Formula; Case; Method; Remark; Result
the reaction NHN* → NH* + N* on Ir(100); -; harmonic transition-state theory on rev-vdW-DF2; this method missed its lab check on barriers; "log₁₀ of the forward rate constant kf (s⁻¹) at 200 °C 8.2; log₁₀ of the forward rate constant kf (s⁻¹) at 300 °C 9.1; log₁₀ of the forward rate constant kf (s⁻¹) at 400 °C 9.8; log10(k_rev/s⁻¹) at 300 °C, per site at unit coverages 4.4"
clean Cu(111); "O atom (bonded to C; O-C 1.14 Å) of intact adsorbed Ni(CO)4, coverage 1.14 × 10¹⁴ cm⁻²"; RPBE ΔSCF on r2SCAN+rVV10 geometries; "its lab check passed, but had no case like this; a charge-transfer final state, so the main line may lie higher"; O 1s binding energy (referenced to the Fermi level, calibrated to one measured line) 533.40 eV
amorphous phase of In-Ga-Zn-O with 1:1:2 cation stoichiometry; Ga atom (bonded to 4 O at 1.79 to 2.00 Å), defect-free, melt-quenched sample 7; LAK on r2SCAN geometries; "such values missed their lab check; a learned potential made the glass"; ⁷¹Ga quadrupole coupling constant (C_Q) 27.4 MHz
antipolar Pbca phase of ZrO2 with La and Nb substituted on 6.25% and 6.25% of the cation sites, respectively; Zr28La2Nb2O64 SQS supercell, one configuration, matched to the polar phase's (001) plane at -2% biaxial strain, own lowest-energy orientation; DFT-LDA; not checked against measurements; energy relative to the polar orthorhombic Pca2_1 film -40.9 meV per formula unit
4H-SiC; complex of a gallium-on-silicon substitution and the carbon self-interstitial (Ga_Si–C_i), polytype 4H, defect charge -1, positions: Si (4-fold C coordination, 1.88-1.89 Å) and C (4-fold Si coordination, 1.88-1.90 Å); r²SCAN; "such values missed their lab check; the frozen core may make Si's shifts 10 to 20% too large"; initial-state chemical shift of the silicon 2p binding energy, referenced to the perfect lattice, for the atom with the higher value of 2 distinct kinds lying 3.9 Å from the centre of the defect -0.33 eV
A-La2O3; complex of a hafnium-on-lanthanum substitution and hydrogen in an interstitial position (Hf_La–H_i), charge -1, spin 1/2, about Cs symmetry, nucleus: La with 7 O at 2.39 to 2.93 Å, with the most spin, mean of 2 alike; HSE; "hardly checked against measurements for such a metal; a lower, rearranged state exists; the cell is far too small for this state; the orbital term is left out, and may be large; the isotropic part lacks core polarization"; "principal ¹³⁹La hyperfine coupling of smallest magnitude 9.72 MHz; intermediate-magnitude principal value of the HFC tensor A(¹³⁹La) 10.3 MHz; lanthanum-139 principal hyperfine constant Azz (largest in magnitude) 35.6 MHz"
Cl-passivated 2×1 Si(100) surface with each dimer atom capped by a single Cl; one impact of a neutral 50 eV Xe atom, incident along the surface normal, aim point 0.1 Å from the topmost Si, trajectory 0.75 Å from Cl (1.9 Å above the top) and 0.10 Å from a top Si, T = 0 K, at peak force on the projectile; r2SCAN molecular dynamics; one trajectory, not a mean; "instantaneous force on the projectile 27.9 eV/Å; nearest-neighbour projectile–Cl separation dNN 1.90 Å; signed depth of the projectile from the uppermost host atom (positive downward) -3.29 Å; E_kin,proj 32.43 eV"
α-cristobalite SiO2(101) with 4.9 single silanols per nm²; "Ga atom (in a molecule with no bond to the surface; bonded to C) of intact adsorbed GaMe, coverage 0.61 per nm²"; r2SCAN+rVV10; at best metastable, as a reacted form is lower; "r(Ga-C) 2.03 Å; vertical offset Δz from the highest non-H atom of the pre-adsorption surface 1.2 Å"